r2SCAN predicts that Sr2PdAl7 in P-4m2 has an Al–Al nearest-neighbor distance of 2.59 Å, a nearest-neighbour Pd–Al distance of 2.59 Å and a nearest-neighbour Sr–Al distance of 3.35 Å.
r2SCAN gives GdRhZn in Pnma a nearest-neighbour Rh–Zn distance of 2.62 Å and a nearest-neighbour Gd–Rh distance of 2.92 Å.
r2SCAN+rVV10 gives Rb2MgHgI6 in P1 a nearest-neighbour Mg–I distance of 2.73 Å, a nearest-neighbour Hg–I distance of 2.77 Å and a nearest-neighbour Rb–I distance of 3.66 Å.
r2SCAN+rVV10 gives KLaAg2Sb2 in P-3m1 a nearest-neighbour Ag–Sb distance of 2.74 Å, a nearest-neighbour La–Sb distance of 3.35 Å and a nearest-neighbour K–Ag distance of 3.64 Å.
r2SCAN+rVV10 predicts that C2H8Li2N10O3 in P-1 has a nearest-neighbour O–H distance of 0.97 Å, a nearest-neighbour N–H distance of 1.02 Å, a N–N nearest-neighbor distance of 1.30 Å, a nearest-neighbour C–N distance of 1.33 Å and a nearest-neighbour Li–O distance of 1.90 Å.
r2SCAN gives Ba8Pt2AuIn in P2/m a nearest-neighbour Ba–Pt distance of 3.14 Å, a nearest-neighbour Ba–Au distance of 3.26 Å and a nearest-neighbour Ba–In distance of 3.47 Å.
r2SCAN+rVV10 predicts that CsAgCeCl6 in P-31c has a nearest-neighbour Ce–Cl distance of 2.64 Å, a nearest-neighbour Ag–Cl distance of 2.72 Å and a nearest-neighbour Cs–Cl distance of 3.42 Å.
r2SCAN gives ThMgZn in P-62m a nearest-neighbour Mg–Zn distance of 2.86 Å and a nearest-neighbour Th–Zn distance of 3.12 Å.
r2SCAN gives Ce2O2(CN2) in P63/mmc a nearest-neighbour C–N distance of 1.23 Å and a nearest-neighbour Ce–O distance of 2.36 Å.
r2SCAN gives YCu3As2 in P-3m1 a nearest-neighbour Cu–As distance of 2.46 Å, a Cu–Cu nearest-neighbor distance of 2.55 Å and a nearest-neighbour Y–As distance of 2.91 Å.
r2SCAN+rVV10 predicts that La2YScO in P4/mmm has a nearest-neighbour Y–O distance of 2.29 Å, a nearest-neighbour La–O distance of 2.63 Å and a nearest-neighbour La–Sc distance of 3.49 Å.
r2SCAN+rVV10 gives Sr2SnS3 in C2/c a nearest-neighbour Sn–S distance of 2.60 Å and a nearest-neighbour Sr–S distance of 2.99 Å.
r2SCAN gives RuAl4 in Cm a nearest-neighbour Ru–Al distance of 2.47 Å and an Al–Al nearest-neighbor distance of 2.56 Å.
r2SCAN predicts that Pa3Be2Si4 in C2/m has a nearest-neighbour Be–Si distance of 2.16 Å, a nearest-neighbour Pa–Be distance of 2.98 Å and a nearest-neighbour Pa–Si distance of 2.98 Å.
r2SCAN gives La2Cu4Al5 in Fmmm a nearest-neighbour Cu–Al distance of 2.47 Å and a nearest-neighbour La–Cu distance of 3.12 Å.
r2SCAN predicts that GdFeSb3 in Pbcm has a Fe–Fe nearest-neighbor distance of 2.53 Å, a nearest-neighbour Fe–Sb distance of 2.61 Å, a Sb–Sb nearest-neighbor distance of 3.00 Å and a nearest-neighbour Gd–Sb distance of 3.18 Å.
r2SCAN gives RhIrPd2 in R3m a nearest-neighbour Rh–Ir distance of 2.65 Å and a Pd–Pd nearest-neighbor distance of 2.73 Å.
r2SCAN+U predicts that GdYCr2O8 in I-4m2 has a nearest-neighbour Cr–O distance of 1.69 Å, a nearest-neighbour Y–O distance of 2.31 Å and a nearest-neighbour Gd–O distance of 2.34 Å.
r2SCAN predicts that Sc12Co6Te in Im-3 has a Co–Co nearest-neighbor distance of 2.15 Å, a nearest-neighbour Sc–Co distance of 2.41 Å and a nearest-neighbour Sc–Te distance of 3.26 Å.
r2SCAN+U predicts that LiMn(HPO4)2 in P21212 has a nearest-neighbour H–O distance of 1.01 Å, a nearest-neighbour P–O distance of 1.53 Å, a nearest-neighbour Mn–O distance of 1.91 Å and a nearest-neighbour Li–O distance of 2.01 Å.
r2SCAN+rVV10 predicts that RbAgSb2S4 in C2/c has a nearest-neighbour Sb–S distance of 2.44 Å, a nearest-neighbour Ag–S distance of 2.45 Å and a nearest-neighbour Rb–S distance of 3.47 Å.
r2SCAN+rVV10 gives Fr2CuAmBr6 in Fm-3m a nearest-neighbour Cu–Br distance of 2.64 Å, a nearest-neighbour Am–Br distance of 2.87 Å and a nearest-neighbour Fr–Br distance of 3.90 Å.
r2SCAN predicts that Chevrel-phase TlMo6Se8 has a nearest-neighbour Mo–Se distance of 2.51 Å and a nearest-neighbour Tl–Se distance of 3.04 Å.
r2SCAN gives Ni3Ge4 in C2/m a nearest-neighbour Ni–Ge distance of 2.34 Å.